Task: estimate the PET-OMat-S (machine-learned potential) result for a substitutional Si impurity at the Ga site in trigonal AlGaBAs3 in P3m1, No. 156 (1 in 9).
Answer: substitution energy 0.6 eV

Task: estimate the PBEsol result for In substituting for Al (site 1 of 4) in NaZrAl4 in Pm (1 in 16).
Answer: substitution energy 0.0 eV

Q: What does r²SCAN give for a substitutional As impurity at the Ge site (site 2 of 2) in monoclinic GeSi6 in Cm, No. 8 (1 in 6)?
A: The substitution energy is 0.6 eV.

Q: What does PBEsol give for a substitutional Ti impurity at the Hf site (8-fold site) in hexagonal Sn3GaHf5 in P63/mcm, No. 193 (1 in 20)?
A: The substitution energy is 0.0 eV.

Q: What does r²SCAN give for a substitutional Si impurity at the Ge site in trigonal Al2YGe2 in P-3m1, No. 164 (1 in 12)?
A: The substitution energy is 0.2 eV.

Q: What does PBEsol give for Mn substituting for Co in WCoSi4 in P4/mmm (1 in 4)?
A: The substitution energy is 0.6 eV.

Task: estimate the r²SCAN result for a substitutional Ti impurity at the Nb site (site 2 of 2) in monoclinic Nb2YLaO8 in C2, No. 5 (1 in 4) (remark: doubtful: it includes the strain energy of another functional's geometry).
Answer: substitution energy 1.5 eV

Q: What does PBEsol give for a substitutional Cd impurity at the Ca site in rhombohedral NiCaH3 in R-3m, No. 166 (1 in 7)?
A: The substitution energy is 2.9 eV.

Q: What does PBEsol give for substitutional Mn in cubic Ni (nickel) in Fm-3m, No. 225 (1 in 27)?
A: The substitution energy is -0.3 eV.

Q: What does SevenNet-l3i5 (machine-learned potential) give for a substitutional B impurity at the C site in AlZr2C MAX phase (1 in 8)?
A: The substitution energy is 1.1 eV.

Task: estimate the WC result for a substitutional Cd impurity at the Al site in delafossite copper(I) aluminate in R-3m, No. 166 (1 in 7) (remark: doubtful: it includes the strain energy of another functional's geometry).
Answer: substitution energy 6.6 eV

Q: What does LDA give for a substitutional Ti impurity at the Hf site (site 1 of 2) in trigonal MoHf2SiC4 in P3m1, No. 156 (1 in 8) (remark: doubtful: it includes the strain energy of another functional's geometry)?
A: The substitution energy is -0.1 eV.

Q: What does r²SCAN give for a substitutional Au impurity at the Ag site in monoclinic Al3Ag in C2/m, No. 12 (1 in 9) (remark: doubtful: it includes the strain energy of another functional's geometry)?
A: The substitution energy is -0.5 eV.

Task: estimate the PBE result for Mn substituting for Mo in NbMoAl10 in R-3 (1 in 4).
Answer: substitution energy 0.8 eV

Q: What does PW91 give for a substitutional Sb impurity at the Se site (site 1 of 2) in tetragonal Li2NaKSe2 in P4mm, No. 99 (1 in 8) (remark: doubtful: it includes the strain energy of another functional's geometry)?
A: The substitution energy is 3.2 eV.

Q: What does SevenNet-l3i5 (machine-learned potential) give for a substitutional B impurity at the C site (next to 3 Hf and 3 Ta) in trigonal Ta2HfC3 in P-3m1, No. 164 (1 in 12)?
A: The substitution energy is 0.6 eV.

Q: What does PBEsol give for a substitutional Cd impurity at the In site (site 1 of 4) in triclinic ordered InP0.75As0.25 in P1, No. 1 (1 in 16) (remark: doubtful)?
A: The substitution energy is 0.8 eV.

Task: estimate the r²SCAN result for a substitutional Pb impurity at the Al site in orthorhombic GaAlIn2P2As2 in Fmm2, No. 42 (1 in 4) (remark: doubtful).
Answer: substitution energy 2.2 eV

Task: estimate the PET-OMat-S (machine-learned potential) result for a substitutional Mo impurity at the Zr site in tetragonal ZrCo2Si2 in I4/mmm, No. 139 (1 in 5).
Answer: substitution energy 2.5 eV

Q: What does PBE give for a substitutional Au impurity at the Ni site (site 1 of 2) in orthorhombic Ni3CoSi8 in Cmmm, No. 65 (1 in 6)?
A: The substitution energy is 2.4 eV.

Task: estimate the PET-MAD-S 1.6 (machine-learned potential) result for a substitutional B impurity at the C site in trigonal MoTiC in P3m1, No. 156 (1 in 9).
Answer: substitution energy 0.7 eV

Task: estimate the PBEsol result for a substitutional Ga impurity at the Si site (site 2 of 3) in rhombohedral ordered Sn0.4Si0.6C in R3m, No. 160 (1 in 9).
Answer: substitution energy 1.7 eV

Q: What does MACE-MPA-0 (machine-learned potential) give for a substitutional Zr impurity at the Ga site in tetragonal GaSc2N3 in I4/mmm, No. 139 (1 in 5)?
A: The substitution energy is -4.3 eV.

Q: What does LDA give for a substitutional Pb impurity at the Na site in tetragonal Na2KBN2 in I4/mmm, No. 139 (1 in 10) (remark: doubtful: it includes the strain energy of another functional's geometry)?
A: The substitution energy is 3.0 eV.